Relaxed structures from a DFT study of CH3C(CH2)CH3 adsorbed on Al-terminated θ-CuAl2(001) precovered with 2.7 (Cp) per nm²

They can include metastable forms and reference structures, such as a clean host or a free molecule. Learned potentials proposed many of the starting structures, and made any amorphous part.

A slab (Al80C29Cu30H33), relaxed in rev-vdW-DF2 with the first 60 atoms held:
172
Lattice="13.5152 0 0 0 13.5152 0 0 0 27.5" pbc="T T F"
Al 2.275 0.068 6
Al 5.474 0.428 6
Al 13.447 2.275 6
Al 3.131 2.635 6
Al 7.681 2.771 6
Al 10.88 3.131 6
Al 5.338 4.978 6
Al 8.537 5.338 6
Al 13.087 5.474 6
Al 2.771 5.834 6
Al 10.744 7.681 6
Al 0.428 8.041 6
Al 4.978 8.177 6
Al 8.177 8.537 6
Al 2.635 10.384 6
Al 5.834 10.744 6
Al 10.384 10.88 6
Al 0.068 11.24 6
Al 8.041 13.087 6
Al 11.24 13.447 6
Cu 0 0 7.218
Cu 9.461 1.352 7.218
Cu 5.406 2.703 7.218
Cu 1.352 4.055 7.218
Cu 10.812 5.406 7.218
Cu 6.758 6.758 7.218
Cu 2.703 8.109 7.218
Cu 12.164 9.461 7.218
Cu 8.109 10.812 7.218
Cu 4.055 12.164 7.218
Al 3.987 0.924 8.435
Al 7.186 1.284 8.435
Al 11.736 1.419 8.435
Al 1.419 1.779 8.435
Al 9.393 3.627 8.435
Al 12.591 3.987 8.435
Al 3.627 4.122 8.435
Al 6.826 4.482 8.435
Al 1.284 6.33 8.435
Al 4.482 6.69 8.435
Al 9.033 6.826 8.435
Al 12.232 7.186 8.435
Al 6.69 9.033 8.435
Al 9.889 9.393 8.435
Al 0.924 9.529 8.435
Al 4.122 9.889 8.435
Al 12.096 11.736 8.435
Al 1.779 12.096 8.435
Al 6.33 12.232 8.435
Al 9.529 12.591 8.435
Cu 0 0 9.653
Cu 9.461 1.352 9.653
Cu 5.406 2.703 9.653
Cu 1.352 4.055 9.653
Cu 10.812 5.406 9.653
Cu 6.758 6.758 9.653
Cu 2.703 8.109 9.653
Cu 12.164 9.461 9.653
Cu 8.109 10.812 9.653
Cu 4.055 12.164 9.653
Al 5.457 0.409 10.792
Al 13.436 2.248 10.795
Al 10.884 3.11 10.785
Al 5.326 4.958 10.802
Al 2.764 5.804 10.787
Al 10.738 7.654 10.795
Al 8.181 8.509 10.788
Al 2.636 10.36 10.794
Al 0.084 11.209 10.775
Al 8.013 13.069 10.783
Al 2.287 0.082 10.9
Al 3.117 2.615 10.923
Al 7.673 2.803 10.889
Al 8.516 5.333 10.94
Al 13.078 5.493 10.886
Al 0.405 8.022 10.914
Al 4.963 8.208 10.889
Al 5.842 10.726 10.932
Al 10.398 10.909 10.881
Al 11.233 13.435 10.93
Cu 9.43 1.324 12.073
Cu 1.318 4.014 12.08
Cu 6.712 6.747 12.1
Cu 2.641 8.08 12.133
Cu 12.131 9.415 12.08
Cu 8.121 10.806 12.104
Cu 4.055 12.097 12.138
Cu 13.497 13.507 12.148
Cu 5.372 2.684 12.154
Cu 10.775 5.398 12.154
Al 7.109 1.054 12.997
Al 12.503 3.767 13.004
Al 4.377 6.481 13.008
Al 9.785 9.179 13.006
Al 1.677 11.867 13.003
Al 9.62 3.48 13.224
Al 1.507 6.173 13.242
Al 6.884 8.922 13.22
Al 12.351 11.575 13.213
Al 4.328 0.732 13.303
Al 1.057 1.859 13.342
Al 6.409 4.58 13.349
Al 9.217 12.671 13.291
Al 11.626 1.246 13.419
Al 3.509 3.942 13.42
Al 11.788 7.288 13.363
Al 0.779 9.314 13.447
Al 3.644 9.964 13.363
Al 6.284 12.018 13.445
Al 8.898 6.645 13.453
C 2.191 1.867 15.029
C 7.542 4.562 15.026
C 12.923 7.259 15.036
C 6.084 9.531 14.977
C 10.3 12.672 15.012
C 3.394 0.904 15.129
C 8.719 3.563 15.073
C 0.58 6.254 15.08
C 4.546 9.495 15.143
C 11.5 11.704 15.077
C 10.984 0.517 15.262
H 8.435 2.522 15.299
C 2.862 3.234 15.268
H 0.286 5.214 15.302
C 8.263 5.901 15.293
C 0.141 8.594 15.294
H 11.238 10.669 15.342
C 6.401 11.016 15.261
H 4.131 8.507 15.4
H 3.151 13.379 15.397
H 2.194 4.022 15.646
H 7.431 11.209 15.601
H 10.329 1.305 15.661
H 7.622 6.7 15.697
H 13.023 9.401 15.691
H 6.524 8.904 15.787
H 1.503 1.644 15.876
H 6.868 4.337 15.884
H 12.258 7.037 15.903
H 9.613 12.435 15.857
C 12.488 12.385 15.941
C 12.187 0.193 16.05
C 4.36 1.607 16.002
C 9.7 4.196 15.982
C 1.552 6.877 16.01
C 4.051 2.931 16.081
C 9.437 5.525 16.105
C 1.298 8.207 16.128
C 4.264 10.593 16.099
C 5.318 11.447 16.167
H 13.382 11.903 16.345
H 5.25 1.143 16.43
H 10.564 3.681 16.408
H 10.441 8.503 16.433
H 8.623 8.911 16.426
H 2.403 6.352 16.451
H 12.792 0.936 16.575
H 4.645 3.684 16.603
H 3.303 10.74 16.596
H 10.041 6.236 16.671
H 1.905 8.912 16.698
H 5.338 12.371 16.748
C 9.614 9.082 16.852
C 9.81 9.949 17.855
H 11.935 9.546 17.985
H 7.721 10.522 17.979
H 11.468 11.234 18.337
H 8.883 11.833 18.336
C 8.687 10.752 18.447
C 11.167 10.179 18.453
H 11.157 9.968 19.535
H 8.603 10.564 19.53

A slab (Al80C29Cu30H33), relaxed in rev-vdW-DF2 with the first 60 atoms held:
172
Lattice="13.5152 0 0 0 13.5152 0 0 0 27.5" pbc="T T F"
Al 2.275 0.068 6
Al 5.474 0.428 6
Al 13.447 2.275 6
Al 3.131 2.635 6
Al 7.681 2.771 6
Al 10.88 3.131 6
Al 5.338 4.978 6
Al 8.537 5.338 6
Al 13.087 5.474 6
Al 2.771 5.834 6
Al 10.744 7.681 6
Al 0.428 8.041 6
Al 4.978 8.177 6
Al 8.177 8.537 6
Al 2.635 10.384 6
Al 5.834 10.744 6
Al 10.384 10.88 6
Al 0.068 11.24 6
Al 8.041 13.087 6
Al 11.24 13.447 6
Cu 0 0 7.218
Cu 9.461 1.352 7.218
Cu 5.406 2.703 7.218
Cu 1.352 4.055 7.218
Cu 10.812 5.406 7.218
Cu 6.758 6.758 7.218
Cu 2.703 8.109 7.218
Cu 12.164 9.461 7.218
Cu 8.109 10.812 7.218
Cu 4.055 12.164 7.218
Al 3.987 0.924 8.435
Al 7.186 1.284 8.435
Al 11.736 1.419 8.435
Al 1.419 1.779 8.435
Al 9.393 3.627 8.435
Al 12.591 3.987 8.435
Al 3.627 4.122 8.435
Al 6.826 4.482 8.435
Al 1.284 6.33 8.435
Al 4.482 6.69 8.435
Al 9.033 6.826 8.435
Al 12.232 7.186 8.435
Al 6.69 9.033 8.435
Al 9.889 9.393 8.435
Al 0.924 9.529 8.435
Al 4.122 9.889 8.435
Al 12.096 11.736 8.435
Al 1.779 12.096 8.435
Al 6.33 12.232 8.435
Al 9.529 12.591 8.435
Cu 0 0 9.653
Cu 9.461 1.352 9.653
Cu 5.406 2.703 9.653
Cu 1.352 4.055 9.653
Cu 10.812 5.406 9.653
Cu 6.758 6.758 9.653
Cu 2.703 8.109 9.653
Cu 12.164 9.461 9.653
Cu 8.109 10.812 9.653
Cu 4.055 12.164 9.653
Al 5.472 0.408 10.77
Al 13.443 2.247 10.79
Al 10.895 3.1 10.773
Al 5.329 4.959 10.809
Al 2.777 5.806 10.8
Al 10.731 7.656 10.797
Al 4.968 8.193 10.835
Al 8.165 8.514 10.825
Al 2.615 10.357 10.8
Al 5.825 10.728 10.824
Al 0.061 11.216 10.788
Al 8.026 13.061 10.778
Al 2.271 0.089 10.912
Al 3.123 2.617 10.925
Al 7.68 2.812 10.901
Al 13.092 5.508 10.89
Al 0.42 8.036 10.939
Al 10.38 10.902 10.896
Al 11.23 13.426 10.927
Al 8.524 5.339 10.956
Cu 9.421 1.298 12.081
Cu 1.327 4.024 12.083
Cu 10.797 5.385 12.148
Cu 6.731 6.756 12.118
Cu 12.125 9.422 12.077
Cu 8.081 10.792 12.142
Cu 4.026 12.12 12.093
Cu 5.387 2.679 12.156
Cu 2.671 8.11 12.169
Cu 13.492 13.499 12.154
Al 7.082 0.988 12.992
Al 12.508 3.751 12.997
Al 4.413 6.514 13.033
Al 9.783 9.169 13.004
Al 1.707 11.819 12.996
Al 6.611 9.007 13.143
Al 4.265 0.745 13.248
Al 9.652 3.455 13.218
Al 1.525 6.186 13.24
Al 4.076 9.883 13.195
Al 1.048 1.867 13.346
Al 6.454 4.571 13.34
Al 11.821 7.286 13.35
Al 12.395 11.559 13.259
Al 9.195 12.646 13.303
Al 11.627 1.217 13.431
Al 3.532 3.952 13.414
Al 8.931 6.649 13.438
Al 0.797 9.326 13.445
Al 6.176 11.899 13.408
C 2.195 1.871 15.025
C 7.598 4.542 15.017
C 12.954 7.262 15.027
C 10.281 12.643 15.019
C 3.378 0.88 15.1
C 8.763 3.532 15.071
C 0.62 6.268 15.088
C 11.474 11.663 15.097
C 10.982 0.483 15.267
H 8.474 2.495 15.306
C 2.906 3.222 15.256
H 0.337 5.226 15.312
C 8.333 5.875 15.268
C 0.159 8.603 15.291
H 11.204 10.622 15.339
H 3.097 13.364 15.368
C 5.817 11.378 15.589
H 10.327 1.273 15.661
H 2.263 4.019 15.659
H 7.7 6.663 15.699
H 13.03 9.404 15.683
C 4.538 10.699 15.696
C 6.193 9.118 15.847
C 4.779 9.33 15.843
C 6.823 10.365 15.757
H 7.897 10.544 15.796
H 3.568 11.191 15.756
H 1.516 1.663 15.883
H 6.912 4.336 15.867
H 12.28 7.042 15.887
H 4.023 8.552 15.933
H 5.963 12.417 15.894
H 9.6 12.43 15.876
C 4.368 1.551 15.974
C 9.768 4.167 15.953
C 1.582 6.904 16.019
H 6.68 8.162 16.021
C 12.44 12.329 16
C 12.159 0.142 16.091
C 4.099 2.882 16.053
C 9.523 5.502 16.058
C 1.312 8.233 16.133
H 5.246 1.063 16.402
H 10.638 3.65 16.365
H 13.31 11.834 16.438
H 2.433 6.386 16.467
H 12.761 0.877 16.629
H 4.724 3.621 16.558
H 10.162 6.218 16.579
H 1.898 8.951 16.711
H 4.346 5.452 18.002
H 4.695 7.283 18.014
H 7.71 4.436 18.216
C 5.056 6.265 18.171
H 8.193 7.014 18.258
H 6.063 3.87 18.632
C 6.306 6.026 18.592
H 6.849 8.124 18.664
C 6.822 4.637 18.84
C 7.281 7.135 18.868
H 7.145 4.526 19.889
H 7.608 7.109 19.92

A slab (Al80C29Cu30H33), relaxed in rev-vdW-DF2 with the first 60 atoms held:
172
Lattice="13.5152 0 0 0 13.5152 0 0 0 27.5" pbc="T T F"
Al 2.275 0.068 6
Al 5.474 0.428 6
Al 13.447 2.275 6
Al 3.131 2.635 6
Al 7.681 2.771 6
Al 10.88 3.131 6
Al 5.338 4.978 6
Al 8.537 5.338 6
Al 13.087 5.474 6
Al 2.771 5.834 6
Al 10.744 7.681 6
Al 0.428 8.041 6
Al 4.978 8.177 6
Al 8.177 8.537 6
Al 2.635 10.384 6
Al 5.834 10.744 6
Al 10.384 10.88 6
Al 0.068 11.24 6
Al 8.041 13.087 6
Al 11.24 13.447 6
Cu 0 0 7.218
Cu 9.461 1.352 7.218
Cu 5.406 2.703 7.218
Cu 1.352 4.055 7.218
Cu 10.812 5.406 7.218
Cu 6.758 6.758 7.218
Cu 2.703 8.109 7.218
Cu 12.164 9.461 7.218
Cu 8.109 10.812 7.218
Cu 4.055 12.164 7.218
Al 3.987 0.924 8.435
Al 7.186 1.284 8.435
Al 11.736 1.419 8.435
Al 1.419 1.779 8.435
Al 9.393 3.627 8.435
Al 12.591 3.987 8.435
Al 3.627 4.122 8.435
Al 6.826 4.482 8.435
Al 1.284 6.33 8.435
Al 4.482 6.69 8.435
Al 9.033 6.826 8.435
Al 12.232 7.186 8.435
Al 6.69 9.033 8.435
Al 9.889 9.393 8.435
Al 0.924 9.529 8.435
Al 4.122 9.889 8.435
Al 12.096 11.736 8.435
Al 1.779 12.096 8.435
Al 6.33 12.232 8.435
Al 9.529 12.591 8.435
Cu 0 0 9.653
Cu 9.461 1.352 9.653
Cu 5.406 2.703 9.653
Cu 1.352 4.055 9.653
Cu 10.812 5.406 9.653
Cu 6.758 6.758 9.653
Cu 2.703 8.109 9.653
Cu 12.164 9.461 9.653
Cu 8.109 10.812 9.653
Cu 4.055 12.164 9.653
Al 5.477 0.401 10.784
Al 13.436 2.251 10.797
Al 10.881 3.105 10.784
Al 5.326 4.955 10.796
Al 2.772 5.809 10.786
Al 10.735 7.657 10.797
Al 8.181 8.511 10.781
Al 2.623 10.36 10.797
Al 0.069 11.215 10.785
Al 8.031 13.064 10.797
Al 2.269 0.095 10.888
Al 3.116 2.622 10.926
Al 7.675 2.799 10.887
Al 8.522 5.325 10.928
Al 13.081 5.502 10.887
Al 0.413 8.028 10.927
Al 4.971 8.204 10.888
Al 5.82 10.73 10.926
Al 10.379 10.91 10.886
Al 11.227 13.435 10.927
Cu 9.42 1.314 12.081
Cu 1.31 4.018 12.08
Cu 6.717 6.721 12.079
Cu 12.123 9.425 12.08
Cu 4.013 12.123 12.079
Cu 13.483 0 12.155
Cu 5.372 2.702 12.152
Cu 10.777 5.405 12.155
Cu 2.669 8.108 12.155
Cu 8.076 10.815 12.151
Al 7.078 1.071 13.003
Al 12.485 3.773 13.002
Al 4.378 6.479 13.009
Al 9.783 9.183 13.001
Al 1.674 11.879 13.003
Al 4.189 0.781 13.204
Al 9.609 3.48 13.217
Al 1.491 6.188 13.211
Al 6.901 8.893 13.201
Al 12.308 11.593 13.214
Al 11.604 1.235 13.431
Al 0.991 1.892 13.376
Al 3.496 3.943 13.424
Al 6.4 4.593 13.369
Al 8.899 6.648 13.428
Al 11.801 7.297 13.372
Al 0.791 9.344 13.431
Al 3.699 9.994 13.375
Al 6.194 12.053 13.425
Al 9.1 12.701 13.374
C 2.149 1.88 15.044
C 7.558 4.581 15.036
C 12.954 7.283 15.041
C 4.859 9.983 15.042
C 10.256 12.688 15.041
C 3.321 0.876 15.072
C 8.734 3.583 15.082
C 0.615 6.285 15.074
C 6.047 8.997 15.069
C 11.434 11.691 15.077
C 10.983 0.514 15.28
H 8.457 2.544 15.328
C 2.885 3.216 15.275
H 0.339 5.244 15.314
C 8.28 5.923 15.277
H 5.786 7.956 15.322
C 0.169 8.622 15.28
H 11.157 10.651 15.318
C 5.574 11.331 15.277
H 3.042 13.352 15.314
H 10.353 1.317 15.691
H 2.265 4.023 15.693
H 7.644 6.718 15.692
H 13.057 9.427 15.692
H 4.94 12.129 15.69
C 4.339 1.515 15.935
H 1.491 1.668 15.916
H 6.884 4.372 15.896
C 1.622 6.925 15.95
H 12.294 7.068 15.912
C 7.058 9.654 15.927
H 4.203 9.76 15.914
H 9.596 12.472 15.912
C 4.088 2.849 16.044
C 9.739 4.231 15.954
C 6.782 10.982 16.046
C 12.436 12.334 15.957
C 12.175 0.15 16.069
C 9.478 5.563 16.059
C 1.363 8.257 16.064
H 5.219 1.002 16.331
H 7.95 9.155 16.313
H 10.617 3.724 16.361
H 2.498 6.414 16.353
H 13.31 11.824 16.368
H 4.733 3.57 16.549
H 12.801 0.871 16.6
H 10.112 6.287 16.577
H 1.993 8.976 16.593
H 7.409 11.71 16.564
H 4.376 5.65 17.635
H 4.781 7.47 17.59
C 5.083 6.453 17.854
H 7.628 4.549 18.312
H 8.203 7.119 18.305
C 6.258 6.204 18.449
H 6.859 8.287 18.482
H 5.928 4.064 18.589
C 6.691 4.818 18.829
C 7.228 7.299 18.789
H 6.903 4.76 19.91
H 7.422 7.319 19.875

A slab (Al80C29Cu30H33), relaxed in rev-vdW-DF2 with the first 60 atoms held:
172
Lattice="13.5152 0 0 0 13.5152 0 0 0 27.5" pbc="T T F"
Al 2.275 0.068 6
Al 5.474 0.428 6
Al 13.447 2.275 6
Al 3.131 2.635 6
Al 7.681 2.771 6
Al 10.88 3.131 6
Al 5.338 4.978 6
Al 8.537 5.338 6
Al 13.087 5.474 6
Al 2.771 5.834 6
Al 10.744 7.681 6
Al 0.428 8.041 6
Al 4.978 8.177 6
Al 8.177 8.537 6
Al 2.635 10.384 6
Al 5.834 10.744 6
Al 10.384 10.88 6
Al 0.068 11.24 6
Al 8.041 13.087 6
Al 11.24 13.447 6
Cu 0 0 7.218
Cu 9.461 1.352 7.218
Cu 5.406 2.703 7.218
Cu 1.352 4.055 7.218
Cu 10.812 5.406 7.218
Cu 6.758 6.758 7.218
Cu 2.703 8.109 7.218
Cu 12.164 9.461 7.218
Cu 8.109 10.812 7.218
Cu 4.055 12.164 7.218
Al 3.987 0.924 8.435
Al 7.186 1.284 8.435
Al 11.736 1.419 8.435
Al 1.419 1.779 8.435
Al 9.393 3.627 8.435
Al 12.591 3.987 8.435
Al 3.627 4.122 8.435
Al 6.826 4.482 8.435
Al 1.284 6.33 8.435
Al 4.482 6.69 8.435
Al 9.033 6.826 8.435
Al 12.232 7.186 8.435
Al 6.69 9.033 8.435
Al 9.889 9.393 8.435
Al 0.924 9.529 8.435
Al 4.122 9.889 8.435
Al 12.096 11.736 8.435
Al 1.779 12.096 8.435
Al 6.33 12.232 8.435
Al 9.529 12.591 8.435
Cu 0 0 9.653
Cu 9.461 1.352 9.653
Cu 5.406 2.703 9.653
Cu 1.352 4.055 9.653
Cu 10.812 5.406 9.653
Cu 6.758 6.758 9.653
Cu 2.703 8.109 9.653
Cu 12.164 9.461 9.653
Cu 8.109 10.812 9.653
Cu 4.055 12.164 9.653
Al 5.47 0.407 10.773
Al 13.442 2.25 10.79
Al 10.893 3.1 10.776
Al 5.328 4.959 10.809
Al 2.776 5.808 10.8
Al 10.732 7.657 10.797
Al 4.966 8.193 10.832
Al 8.166 8.514 10.826
Al 2.62 10.356 10.807
Al 5.821 10.727 10.822
Al 0.066 11.214 10.783
Al 8.026 13.059 10.781
Al 2.271 0.093 10.906
Al 3.123 2.621 10.927
Al 7.678 2.812 10.902
Al 13.091 5.509 10.889
Al 0.422 8.037 10.942
Al 10.378 10.9 10.899
Al 11.227 13.424 10.925
Al 8.524 5.34 10.956
Cu 9.415 1.297 12.081
Cu 1.327 4.027 12.084
Cu 10.795 5.387 12.147
Cu 6.731 6.753 12.117
Cu 12.123 9.421 12.078
Cu 8.081 10.792 12.147
Cu 4.02 12.123 12.09
Cu 13.49 13.505 12.147
Cu 5.384 2.68 12.157
Cu 2.675 8.118 12.174
Al 7.078 0.985 12.995
Al 12.506 3.759 12.999
Al 4.41 6.516 13.03
Al 9.778 9.167 13.017
Al 1.702 11.827 12.991
Al 6.584 9.011 13.117
Al 4.256 0.749 13.247
Al 9.632 3.465 13.21
Al 1.525 6.191 13.239
Al 4.051 9.902 13.246
Al 12.39 11.566 13.245
Al 1.04 1.868 13.345
Al 6.436 4.574 13.344
Al 9.192 12.646 13.317
Al 11.619 1.231 13.419
Al 3.525 3.951 13.422
Al 11.813 7.286 13.353
Al 0.795 9.332 13.445
Al 6.163 11.897 13.397
Al 8.929 6.64 13.451
C 2.188 1.867 15.022
C 7.573 4.538 15.021
C 12.953 7.262 15.025
C 10.296 12.656 15.026
C 3.378 0.882 15.102
C 8.736 3.525 15.06
C 0.623 6.273 15.087
C 11.503 11.695 15.091
C 10.977 0.507 15.262
H 8.442 2.485 15.277
C 2.888 3.222 15.261
H 0.341 5.231 15.313
C 8.316 5.865 15.281
C 0.153 8.607 15.287
H 11.246 10.659 15.361
H 3.101 13.365 15.369
C 5.644 11.402 15.576
H 10.317 1.293 15.656
H 2.235 4.014 15.657
H 7.686 6.661 15.703
H 13.02 9.407 15.674
C 4.427 10.611 15.663
H 3.419 11.02 15.737
C 6.731 10.499 15.798
H 7.785 10.776 15.842
H 5.679 12.465 15.826
H 1.509 1.653 15.879
H 6.9 4.322 15.882
H 12.285 7.033 15.888
C 6.217 9.201 15.928
C 4.796 9.277 15.892
H 9.625 12.428 15.887
C 4.351 1.559 15.994
C 9.732 4.142 15.963
C 1.577 6.912 16.024
H 4.111 8.437 15.997
C 12.481 12.384 15.962
C 12.176 0.191 16.061
C 4.069 2.886 16.079
C 9.491 5.476 16.086
C 1.304 8.24 16.136
H 6.794 8.3 16.122
H 5.225 1.076 16.436
H 10.591 3.615 16.384
H 13.375 11.907 16.372
H 2.426 6.395 16.479
H 12.777 0.939 16.582
H 4.674 3.623 16.612
H 10.113 6.178 16.642
H 10.786 8.416 16.715
H 1.889 8.959 16.714
H 8.963 8.779 16.828
C 9.976 8.987 17.175
H 12.362 9.539 18.117
C 10.223 9.887 18.137
H 8.137 10.423 18.402
H 11.876 11.219 18.49
C 11.614 10.157 18.633
H 9.294 11.769 18.615
C 9.132 10.69 18.784
H 11.685 9.957 19.715
H 9.136 10.544 19.877
